{"formula": "Ba2IrPtSi2", "sg": "Cmc21", "xc": "r²SCAN", "density [g/cm³]": 7.48, "cohesive energy [eV/atom]": 5.31, "states at Fermi level [per eV per atom]": 0.385}
{"formula": "RbSe6TaW2", "sg": "P-62m", "xc": "HSE06", "theoretical least direct gap [eV]": 1.54}
{"formula": "Ru3Rh", "sg": "Amm2", "case": "(100) surface", "xc": "r²SCAN", "adsorption energy of F by r2SCAN [eV]": -0.40}
{"formula": "As2BeSn", "sg": "Pna2_1", "xc": "r²SCAN", "volume [Å³ per atom]": 22.3}
{"formula": "Cs2ZnSnSe4", "sg": "I-42m", "case": "(100) surface", "xc": "r2SCAN+rVV10", "ionization potential [eV]": 5.70}
{"formula": "BeS4Y2", "sg": "Pnma", "xc": "r²SCAN", "volume [Å³ per atom]": 22.7}
{"formula": "BaGa12O19", "sg": "P63mc", "case": "(0001) surface", "xc": "r²SCAN", "remark": "may be polar", "surface energy [J/m²]": 1.23}
{"formula": "(011) Ca2Cu2Ga surface", "sg": "Immm", "xc": "r²SCAN", "surface energy [J/m²]": 0.80}
{"formula": "(10-10) CLa3Si3Th2 surface", "sg": "P6_3/mcm", "xc": "r²SCAN", "surface energy [J/m²]": 1.10}
{"formula": "Hg8Ir8O27", "sg": "P-4m2", "xc": "r²SCAN", "volume [Å³ per atom]": 12.3}
{"formula": "AlLi7Nb2O10", "sg": "P2/c", "xc": "HSE06", "theoretical least direct gap [eV]": 4.43, "theoretical band gap with spin-orbit coupling [eV]": 4.43}
{"formula": "AgAl16Ga8In7O48", "sg": "P2", "xc": "HSE06", "formation energy [eV per atom]": -2.31}
{"formula": "Br5Nb4Te3", "sg": "P1", "xc": "r2SCAN+D4", "formation energy [eV per atom]": -0.88}
{"formula": "Ac2O5Ti", "sg": "Pnma", "xc": "HSE06", "theoretical band gap [eV]": 4.73}
{"formula": "LaCo4AlO3N", "sg": "P4mm", "xc": "r²SCAN", "volume [Å³ per atom]": 11.4}
{"formula": "Hf3NZr6", "sg": "Cmc2_1", "xc": "r²SCAN", "shear modulus [GPa]": 60, "Young's modulus [GPa]": 151}
{"formula": "Cr2O6Sn", "sg": "P4_2/mnm", "xc": "r²SCAN", "net magnetic moment [μB per atom]": 0.44}
{"formula": "ordered In0.5Al1.5Te3", "sg": "P3_2", "xc": "r2SCAN+rVV10", "shear modulus [GPa]": 17, "Young's modulus [GPa]": 43}
{"formula": "(100) K2Si4Zn surface", "sg": "P-4m2", "xc": "r²SCAN", "surface energy [J/m²]": 0.16}
{"formula": "TiSi2O6", "sg": "Pbca", "case": "(100) surface", "xc": "r²SCAN", "surface energy [J/m²]": 0.71}
{"formula": "B6Mg4O13", "sg": "I-43m", "xc": "HSE06 with spin-orbit coupling where it matters, over all directions", "mean electron effective mass [electron masses]": 0.64}
{"formula": "(10-10) As2NiTa surface", "sg": "P6_3/mmc", "xc": "RPBE", "adsorption energy of H by RPBE [eV]": 0.23}
{"formula": "Zr5Pb2B8", "sg": "P-3m1", "xc": "r²SCAN", "formation energy [eV per atom]": -0.85}
{"formula": "KFe12Sn3Sb3", "sg": "P-62m", "xc": "r²SCAN", "formation energy [eV per atom]": 0.05}
{"formula": "Ca2GeSe4", "sg": "Pnma", "xc": "r2SCAN+rVV10", "shear modulus [GPa]": 16, "Young's modulus [GPa]": 41}
{"formula": "Ba4Pm2Cu5TaO14", "sg": "P4/mbm", "xc": "r²SCAN", "bulk modulus [GPa]": 117}
{"formula": "(100) Mo3O12Sc2 surface", "sg": "Pbcn", "xc": "r²SCAN", "surface energy [J/m²]": 0.37}
{"formula": "Al2As3Ga", "sg": "I-4m2", "xc": "r2SCAN+rVV10", "volume [Å³ per atom]": 22.7}
{"formula": "Ce6O15PtZr", "sg": "Fmmm", "xc": "r²SCAN", "theoretical band gap [eV]": 0.84}
{"formula": "(100) Ag4InMg14SbTe20 surface", "sg": "I-4", "xc": "r2SCAN+rVV10", "surface energy [J/m²]": 0.45}
{"formula": "Mo3Sc2Si4", "sg": "Pnma", "xc": "r²SCAN", "formation energy [eV per atom]": -0.74}
{"formula": "Cs2Mg25H52", "sg": "P1", "xc": "r2SCAN+rVV10", "shear modulus [GPa]": 23, "Young's modulus [GPa]": 58}